Formula  Space group  Theory  Remark  Result
HfTi2Te4  C2/m  r2SCAN+rVV10  -  C11 128 GPa; C12 37.1 GPa; C13 28.1 GPa; C22 89.6 GPa; C23 27.5 GPa; C33 105 GPa
WCa2SrN4  Pmn21  DFT-r2SCAN  -  C44 42.5 GPa; C55 52.8 GPa; C66 28.6 GPa
Mg2RhZn3  R-3m  DFT-r2SCAN  -  C11 163 GPa; C12 66.5 GPa; C13 59.9 GPa; C33 219 GPa; C44 57.4 GPa; C14 10.3 GPa
K7(P6O18)(NO3)·H2O  P1  DFT-r2SCAN  -  C44 14.8 GPa; C55 14.4 GPa; C66 14.8 GPa; C14 4.6 GPa; C15 -4.9 GPa; C16 0.6 GPa
ZrLaSb  P4/nmm  r2SCAN+rVV10  -  C11 111 GPa; C12 70.8 GPa; C13 48.9 GPa; C33 125 GPa; C44 39.4 GPa; C66 65.5 GPa
C22H22O4  P-1  r2SCAN+rVV10  -  C45 1.9 GPa; C46 1.1 GPa; C56 -0.4 GPa
Pb4NaCs3  Cmcm  DFT-r2SCAN  -  C11 20.6 GPa; C12 6.3 GPa; C13 5.6 GPa; C22 20.2 GPa; C23 10.0 GPa; C33 19.5 GPa
K2(HF)4(HF2)F  P21/c  DFT-r2SCAN  -  C46 -0.2 GPa
Al11RuCa  C2/m  DFT-r2SCAN  -  C46 -5.0 GPa
SnPO3F  P21/c  r2SCAN+rVV10  -  C44 26.2 GPa; C55 27.9 GPa; C66 22.8 GPa; C15 13.9 GPa; C25 4.8 GPa; C35 11.7 GPa
Ca2Te2O7  Cm  DFT-r2SCAN  elastically unstable  C44 15.5 GPa; C55 52.3 GPa; C66 29.0 GPa; C15 19.1 GPa; C25 11.4 GPa; C35 5.6 GPa
FeMn3  P4/mmm  DFT-r2SCAN  -  C11 225 GPa; C12 -2.6 GPa; C13 59.5 GPa; C33 127 GPa; C44 101 GPa; C66 47.6 GPa
CuB4O7  Cmcm  DFT-r2SCAN  -  C11 484 GPa; C12 128 GPa; C13 155 GPa; C22 295 GPa; C23 115 GPa; C33 504 GPa
Tutton's salt Cs2Ni(SO4)2·6H2O  -  r2SCAN+U  -  C11 42.6 GPa; C12 20.4 GPa; C13 25.6 GPa; C22 48.5 GPa; C23 15.3 GPa; C33 44.3 GPa
AlZn3Ag  Cm  DFT-r2SCAN  -  C46 -1.6 GPa
Al2Co  P4/mmm  DFT-r2SCAN  -  C11 289 GPa; C12 34.7 GPa; C13 51.0 GPa; C33 371 GPa; C44 58.3 GPa; C66 58.2 GPa
PtMg2Ge2  C2/m  DFT-r2SCAN  -  C11 157 GPa; C12 52.4 GPa; C13 82.9 GPa; C22 138 GPa; C23 74.6 GPa; C33 102 GPa
InIr2Mg8  C2/m  DFT-r2SCAN  -  C46 1.3 GPa
PdY3Ge3  C2/m  DFT-r2SCAN  -  C44 67.2 GPa; C55 53.0 GPa; C66 63.6 GPa; C15 -2.4 GPa; C25 4.6 GPa; C35 3.6 GPa
Ag5Mg2  C2/c  DFT-r2SCAN  -  C44 22.3 GPa; C55 41.4 GPa; C66 22.0 GPa; C15 7.6 GPa; C25 -16.8 GPa; C35 7.7 GPa
LaRhAl2  Cmcm  DFT-r2SCAN  -  C44 45.0 GPa; C55 72.1 GPa; C66 23.9 GPa
In5Zn2Y4  P2/m  DFT-r2SCAN  -  C44 54.1 GPa; C55 28.1 GPa; C66 59.3 GPa; C15 -7.7 GPa; C25 -0.1 GPa; C35 5.3 GPa
La2HfVN5  Cmc21  DFT-r2SCAN  -  C11 312 GPa; C12 105 GPa; C13 70.9 GPa; C22 186 GPa; C23 120 GPa; C33 172 GPa
Ga4ZnAs4S  R3m  DFT-r2SCAN  -  C11 142 GPa; C12 42.4 GPa; C13 33.7 GPa; C33 150 GPa; C44 39.3 GPa; C14 -12.5 GPa
C10H14O3S2  P21  r2SCAN+rVV10  -  C44 3.5 GPa; C55 5.2 GPa; C66 7.4 GPa; C15 0.6 GPa; C25 2.1 GPa; C35 3.3 GPa
K4Ge9O20  I41/a  DFT-r2SCAN  -  C16 3.8 GPa
Rh2SrO4  Pmmn  DFT-r2SCAN  -  C44 43.0 GPa; C55 72.2 GPa; C66 24.3 GPa
Sc2Y5La4  C2/m  DFT-r2SCAN  -  C46 -2.6 GPa
Ga3Rh2Zr2  C2/m  DFT-r2SCAN  -  C44 96.6 GPa; C55 79.5 GPa; C66 54.5 GPa; C15 10.6 GPa; C25 -16.5 GPa; C35 18.3 GPa
MoV3B4  Pmm2  DFT-r2SCAN  -  C44 230 GPa; C55 221 GPa; C66 282 GPa
Ba2CoO6H6  P21/c  r2SCAN+U  -  C11 62.2 GPa; C12 36.3 GPa; C13 39.2 GPa; C22 53.4 GPa; C23 32.2 GPa; C33 76.4 GPa
BeCdS2  I-42d  DFT-r2SCAN  -  C11 117 GPa; C12 62.1 GPa; C13 61.2 GPa; C33 91.4 GPa; C44 47.3 GPa; C66 46.1 GPa